monoclinic HfO2 (space group P21/c, #14), (La_Hf–C_O) defect complex, charge -2, spin 1/2, on the O site with 4 Hf at a mean 2.20 Å, about C1 symmetry, nucleus: O with 4 Hf at 2.09 to 2.34 Å, 2.65 Å from the atom with the most spin | r2SCAN on HSE06 geometries (remark: in a test radical the isotropic part was over 25% off the all-electron value) | ¹⁷O isotropic hyperfine coupling constant: -21.1 MHz | ¹⁷O anisotropic hfi parameter (A∥ − a)/2: -5.01 MHz
transition state of the gas-phase abstraction Mo(PhEt)2 + CH3 → Mo(cyclo[C(CH2CH2)CHCHCHCHCH])(PhEt) + CH4, doublet path; PhEt: ethylbenzene | ωB97X-D3(BJ) | length of the breaking C–H bond: 1.32 angstrom | bond order (Mayer) of the C–H bond undergoing cleavage: 0.53 | C···H separation in the nascent bond: 1.37 angstrom | Mayer bond order of the forming C-H bond: 0.54
a single Zn adatom on TiN(111), with a full layer of O in the places of the next N | r2SCAN+rVV10 (remark: an idealized termination) | distance to the closest O atom at the energetically most favorable site: 3.06 angstrom | height above the topmost atom of the clean surface at the most stable adsorption site: 2.76 angstrom | Bader charge at the lowest-energy site: 0.08 e | size of the adatom's Hirshfeld spin moment at its lowest-energy binding site: 0.00 μ_B
SiH2(NEt2)2 adsorbed on Ge(100)-(2×1), with one OH and one H on each dimer, and every OH on the same side of the row, coverage 0.39 per nm², intact | r2SCAN+rVV10 (remark: not checked against measurements; at best metastable, as a reacted form is lower in r2SCAN+rVV10) | adsorption energy, negative when adsorption is favourable: -0.85 eV